Within DFT (r2SCAN), the (V_O + C_O) complex in monoclinic ZrO2 in No. 14 (O site (4 × Zr, 2.15–2.27 Å), q = -2) (remark: such values missed their lab check, which had only other elements) is found to have an initial-state Zr 3d binding-energy shift from the perfect crystal (one atom 1.7 Å from the defect's centre) of -1.38 eV, an initial-state Zr 3d binding-energy shift from the perfect crystal (one atom 1.8 Å from the defect's centre) of -1.56 eV, an initial-state Zr 3d binding-energy shift from the perfect crystal (one atom 2.9 Å from the defect's centre, the lower in value of 2 sorts there) of -1.04 eV, an initial-state Zr 3d binding-energy shift from the perfect crystal (one atom 2.9 Å from the defect's centre, the higher in value of 2 sorts there) of -0.79 eV, an initial-state Zr 3d binding-energy shift from the perfect crystal (one atom 3.2 Å from the defect's centre) of -0.87 eV and an initial-state Zr 3d binding-energy shift from the perfect crystal (one atom 3.3 Å from the defect's centre) of -0.50 eV.

The (V_Zr + V_O) complex in ordered Hf0.5Zr0.5O2 in No. 7 (polar orthorhombic phase, alternating Hf/Zr (001) layers, charge state -2, O site coordinated by 2 Zr (2.04–2.16 Å) and 1 Hf (2.13 Å)) was studied in DFT (r2SCAN) (remark: such values missed their lab check, which had only other elements), where its initial-state Zr 3d binding-energy shift from the perfect crystal (one atom 3.1 Å from the defect's centre) equals -0.22 eV and its initial-state Zr 3d binding-energy shift from the perfect crystal (one atom 3.5 Å from the defect's centre) equals -0.60 eV.